Simulation summary

Formula, Symmetry, System, Method, "Magnetic ions' share of the states at the poorer edge of the gap by DMFT, taken as 0 if there is no gap or a wide band sets it [%]"
B2 TiCo, #221, "double counting: fixed, bands: pbesol, kelvin: 600", PBEsol+DMFT at 600 K with a fixed double counting, 0.00